DFT results

Task: estimate the DFT-HSE06 result for the (11-3) surface plane of Y2CuFeO6 (yttrium copper iron oxide) (space group P2_1/c, monoclinic) (outermost layer O, subsurface 3 O, from the bulk band edges).
Answer: VBM depth below vacuum 6.67 eV

Task: estimate the DFT-r2SCAN result for the y-yttrium disilicate (103) surface (outermost layer SiO2, subsurface Y2O3, from the bulk band edges).
Answer: VBM depth below vacuum 6.69 eV

Q: What does DFT-r2SCAN give for the CsHSi2O5 (011) surface (space group Pnma, orthorhombic) (outermost layer half a layer of H, subsurface O, from the bulk band edges)?
A: The VBM depth below vacuum is 6.35 eV.

Q: What does DFT-HSE06 give for the (001) surface of Cu4TiS4 (space group I-42m) (ending in Cu over 2 S, from the bulk band edges)?
A: The VBM depth below vacuum is 6.82 eV.

Q: What does DFT-HSE06 give for the distorted perovskite calcium hafnium sulfide (010) surface (outermost layer CaS, subsurface S, from the bulk band edges)?
A: The VBM depth below vacuum is 5.25 eV.

Task: estimate the r2SCAN+U result for the (10-1) surface of Bi2InCrO6 (space group P21/c) (ending in 2 O over O, Bi2InCr, O, 2 O and O, from the bulk band edges).
Answer: VBM depth below vacuum 5.04 eV

Task: estimate the DFT-r2SCAN result for the (001) surface plane of arsenopyrite (iron arsenic sulfide) (outermost layer As, subsurface S, from the bulk band edges).
Answer: VBM depth below vacuum 5.26 eV

Q: What does DFT-r2SCAN give for the (01-11) surface of Ba3SrNb2O9 (space group P-3m1) (ending in BaO over Ba, from the bulk band edges)?
A: The VBM depth below vacuum is 3.80 eV.

Q: What does DFT-r2SCAN give for the (001) surface of Tb2Si2O7 (space group P-1) (ending in O over O, O and Si, from the bulk band edges) (remark: 4f levels left out)?
A: The VBM depth below vacuum is 7.29 eV.

Q: What does DFT-r2SCAN give for the (001) surface of SbOCl (space group P21/c) (ending in SbO over Cl, from the bulk band edges)?
A: The VBM depth below vacuum is 6.36 eV.

Q: What does r2SCAN+U give for the (10-11) surface plane of Na2Mn3Cl8 (sodium manganese chloride) (space group R-3m, rhombohedral) (outermost layer half a layer of Cl, subsurface Na, from the bulk band edges)?
A: The VBM depth below vacuum is 7.28 eV.

Task: estimate the r2SCAN+U result for the VSiF6 (11-20) surface (space group R-3, rhombohedral) (outermost layer F, subsurface F and F, from the bulk band edges).
Answer: VBM depth below vacuum 5.89 eV

Q: What does DFT-HSE06 give for the (100) surface plane of CdZn3Se4 (cadmium zinc selenide) (space group Amm2, orthorhombic) (outermost layer Zn2Se2, subsurface CdZnSe2, from the bulk band edges)?
A: The VBM depth below vacuum is 6.22 eV.

Q: What does DFT-r2SCAN give for the (010) surface plane of gold(III) oxide (Au2O3) (space group Fdd2, orthorhombic) (outermost layer O, subsurface Au, from the bulk band edges)?
A: The VBM depth below vacuum is 6.72 eV.

Q: What does r2SCAN+rVV10 give for the C12H24Br2FeN24O6 (1-10) surface (space group P-1, triclinic) (outermost layer O (out of NO2), subsurface H (out of 3 H), H, H (out of 3 H), Br (out of BrO), O (out of BrO), 2 H (out of 3 H), 2 H (out of 3 H), H, NO (out of NO2) and C2N, from the bulk band edges)?
A: The VBM depth below vacuum is 5.08 eV.

Task: estimate the DFT-HSE06 result for the (110) surface of Ca3CuIrO6 (space group C2/c) (ending in O over Ca, from the bulk band edges).
Answer: VBM depth below vacuum 4.56 eV

Q: What does DFT-HSE06 give for the hexagonal tungsten disilicide (10-10) surface (outermost layer W, subsurface 2 Si, from the bulk band edges)?
A: The VBM depth below vacuum is 4.05 eV.

Task: estimate the DFT-HSE06 result for the (010) surface plane of silver thiophosphate (Ag3PS4) (space group Pmn2_1, orthorhombic) (outermost layer 2 S, subsurface 2 Ag, from the bulk band edges).
Answer: VBM depth below vacuum 6.15 eV

Task: estimate the DFT-r2SCAN result for the (010) surface of Cs3AlGe2O7 (space group C2/c) (ending in 2 Cs over O, from the bulk band edges).
Answer: VBM depth below vacuum 4.47 eV

Task: estimate the DFT-r2SCAN result for the (010) surface plane of Y2MgHfO6 (yttrium magnesium hafnium oxide) (space group P2_1/c, monoclinic) (outermost layer half a layer of O, subsurface half a layer of O and YO, from the bulk band edges).
Answer: VBM depth below vacuum 7.35 eV

Q: What does r2SCAN+rVV10 give for the GeSb4S7 (103) surface (space group P2_1/m, monoclinic) (outermost layer S, subsurface S, half a layer of Ge2S2, Sb, Sb, S, Sb and S, from the bulk band edges)?
A: The VBM depth below vacuum is 5.60 eV.

Q: What does DFT-HSE06 give for the C7H9BrCuN (100) surface (space group C2/c, monoclinic) (outermost layer 2 H, subsurface 2 H and 2 C, from the bulk band edges)?
A: The VBM depth below vacuum is 5.02 eV.

Q: What does DFT-HSE06 give for the (101) surface plane of potassium orthogermanate (K4GeO4) (space group P-1, triclinic) (outermost layer K, subsurface K and 2 O, from the bulk band edges)?
A: The VBM depth below vacuum is 3.54 eV.

Q: What does DFT-r2SCAN give for the (110) surface plane of MnCr2Se4 (manganese chromium selenide) (space group C2/m, monoclinic) (outermost layer Se, subsurface Cr, from the bulk band edges)?
A: The VBM depth below vacuum is 5.51 eV.

Q: What does DFT-HSE06 give for the alpha-lanthanum metaborate (10-1) surface (outermost layer 2 O, subsurface B, from the bulk band edges)?
A: The VBM depth below vacuum is 7.74 eV.

Q: What does DFT-HSE06 give for the (001) surface plane of zirconia (ZrO2) (space group P4_2/nmc, tetragonal) (outermost layer O, subsurface Zr, from the bulk band edges)?
A: The VBM depth below vacuum is 8.92 eV.

Q: What does DFT-r2SCAN give for the (111) surface of TlMoO2(PO4) (space group Fddd) (ending in O over O and TlO, from the bulk band edges)?
A: The VBM depth below vacuum is 7.86 eV.

Task: estimate the DFT-HSE06 result for the (001) surface plane of Ag2MnCr2Se6 (silver manganese chromium selenide) (space group C2/m, monoclinic) (outermost layer half a layer of Ag, subsurface 3 Se, from the bulk band edges).
Answer: VBM depth below vacuum 4.07 eV

Task: estimate the DFT-HSE06 result for the (001) surface plane of Ba3Sc2O6 (barium scandium oxide) (space group I4/mmm, tetragonal) (outermost layer O, subsurface Ba, from the bulk band edges).
Answer: VBM depth below vacuum 4.74 eV

Task: estimate the r2SCAN+rVV10 result for the (010) surface of Cd2ZnTe3 (space group Cc) (ending in CdZnTe2 over Te, from the bulk band edges).
Answer: VBM depth below vacuum 5.47 eV

Q: What does DFT-HSE06 give for the CrMoO4F (101) surface (space group P4/nmm, tetragonal) (outermost layer half a layer of Cr2O4, subsurface Mo, from the bulk band edges)?
A: The VBM depth below vacuum is 7.30 eV.

Q: What does r2SCAN+U+rVV10 give for the (010) surface plane of CoAuF6 (cobalt gold fluoride) (space group P-1, triclinic) (outermost layer F, subsurface F and F, from the bulk band edges)?
A: The VBM depth below vacuum is 9.22 eV.